{"formula": "initially bare Mo(110), then modified (added F: 10.7 per nm²)", "case": "recoil ejection of F from the surface, kick along the outward normal to the F atom, which has 2 F-Mo bonds to the surface and is outermost, 0.84 nm² cell at 0 K", "xc": "r2SCAN molecular dynamics", "remark": "this method missed its lab check on differences between elements' cohesive energies", "threshold recoil energy [eV]": 5.36, "ratio of the threshold recoil energy to the frozen-atom removal energy": 1.03}
{"formula": "fluorinated anatase TiO2(001), with 4.7 terminal F per nm²", "case": "recoil ejection of O from the surface, O atom 0.91 Å below the topmost atom, with 2 O-Ti bonds to the surface, recoil along the outward surface normal, 1.28 nm² cell, 0 K", "xc": "r2SCAN molecular dynamics", "remark": "not checked against measurements", "threshold recoil energy [eV]": 10.2, "ratio of the threshold recoil energy to the frozen-atom removal energy": 1.16}
{"formula": "initially bare TiN(100), then modified (added F: 2.8 per nm²)", "case": "recoil ejection of TiF from the surface, kick along the outward normal to the group TiF as a whole, which has 5 Ti-N bonds to the surface and whose Ti lies 1.82 Å below the highest atom, 0.71 nm² cell at 0 K", "xc": "r2SCAN molecular dynamics", "remark": "not checked against measurements; the threshold for a recoil of one of its atoms alone could be quite different", "threshold recoil energy [eV]": 8.30, "ratio of the threshold recoil energy to the frozen-atom removal energy": 1.01}
{"formula": "rearranged form of bare monoclinic HfO2(001), then modified (O replaced by 2 Br: 0.9 per nm²)", "case": "recoil ejection of Br from the surface, kick along the outward normal to the Br atom, which has 1 Br-Hf bond to the surface and is outermost, 1.06 nm² cell at 0 K", "xc": "r2SCAN molecular dynamics", "remark": "not checked against measurements; the fragment may still share charge with the slab where its flight was stopped", "threshold recoil energy [eV]": 5.92, "ratio of the threshold recoil energy to the frozen-atom removal energy": 1.16}
{"formula": "bare Cu(110) surface", "case": "recoil ejection of Cu from the surface, impulse to the outermost Cu atom at 50° from the outward normal along a random open azimuth, 7 Cu–Cu bonds to the surface, 0.72 nm² surface cell at 0 K", "xc": "r2SCAN molecular dynamics", "remark": "this method missed its lab check on differences between elements' cohesive energies; may be off, as the trajectory didn't conserve energy well; it passes close to another atom; a weaker kick sends it skimming sideways, and might free it in the end", "threshold recoil energy [eV]": 10.9, "ratio of the threshold recoil energy to the frozen-atom removal energy": 2.56}
{"formula": "surface obtained by adding 4.4 Cl atoms per nm² to bare Al(110)", "case": "recoil ejection of AlCl from the surface, kick along the outward normal to the group fragment of 1 Al and 1 Cl as a whole with ligands that it shared with its neighbours, which has 7 Al-Al, 1 Al-Cl and 1 Cl-Al bonds to the surface and whose Al lies 2.12 Å below the highest atom, 0.90 nm² cell at 0 K", "xc": "r2SCAN molecular dynamics", "remark": "this method missed its lab check on differences between elements' cohesive energies; it probably has to squeeze past another atom; the threshold for a recoil of one of its atoms alone could be quite different", "threshold recoil energy [eV]": 3.15, "ratio of the threshold recoil energy to the frozen-atom removal energy": 1.10}